Calculated properties

Crystal & Case & Method & Remark & ⁶⁹Ga quadrupole coupling constant [MHz] & Spin-up minus spin-down electron count in the atom's Voronoi cell [electrons] \\
\hline
wurtzite GaN & interstitial Pt atom (Pt_i), charge +3, spin 1/2, about C1 symmetry, nucleus: Ga with 4 N at 1.82 to 2.09 Å and 1 Pt at 2.40 Å, 2.4 Å from the atom with the most spin & DD-PBE0 on HSE06 geometries & this charge is never the stable one & -60.2 & -0.003 \\